First-principles data

When the (1 1 0) face of MnPd3Ga2 (P4/mmm, no. 123) (8.9 Å slab) is calculated with r2SCAN meta-GGA, the net moment is 0.7 μB per atom.
When Mg2Y4MnCrB2 (I4/mmm, no. 139) is calculated with DFT (PBEsol), the net moment is 0.4 μB per atom.
We ran HSE03 on CoCuAl (P21/m) and found that its net moment is 0.6 μB per atom.
When NbMoIr3Co3 (Amm2) is calculated with SOGGA, the net moment is 0.1 μB per atom.
When the (11-20) surface of Mg2NiO3 (P-3m1) (6.0 Å film) is calculated with DFT (PBEsol), the net moment is 0.3 μB per atom.
When the (1 0 0) face of PuOCl (P4/nmm, no. 129) (7.9 Å slab) is calculated with HISS, the net moment is 1.7 μB per atom.
When an ultrathin sheet of VCl3 (P-31m, no. 162) (layer number N = 1) is calculated with rVV10, the net moment is 0.5 μB per atom.
When the (11-20) face of MoZnInF6 (P312, no. 149) (5.5 Å slab) is calculated with DFT (PBEsol), the net moment is 0.3 μB per atom.
We ran r2SCAN meta-GGA on the (001) surface of Fe3Si4 (C2/m) (13.3 Å film) and found that its net moment is 0.7 μB per atom.
We ran r2SCAN meta-GGA on PtFe (Pmma) and found that its net moment is 1.8 μB per atom. In the lab, PtFe (L1_0, P4/mmm) shows a saturation moment per atom of 1.7 μB (approximate value, magnetometry).
We ran WC on CdCoO2 (P4/mmm, no. 123) and found that its net moment is 0.7 μB per atom.
We ran HSE06 hybrid DFT on the (1 1 0) face of MnRhCoGa (F-43m, no. 216) (4.1 Å slab) and found that its net moment is 1.5 μB per atom.
When ZrTi2Co6P6 (Fmmm) is calculated with optPBE-vdW, the net moment is 0.2 μB per atom.
When the (1 0 0) face of Nb2MnSi2 (P4/mbm, no. 127) (6.3 Å slab) is calculated with DFT (PBEsol) (remark: not the ground state), the net moment is 0.2 μB per atom.
We ran HISS on Gd2SCl4 (C2/c) and found that its net moment is 2.0 μB per atom.
We ran HSE06 hybrid DFT on a (001)-oriented slab of NiGaO3 (~9 Å thick ({0001} of the parent hexagonal lattice), outermost Ga replaced by In) and found that its net moment is 0.2 μB per atom.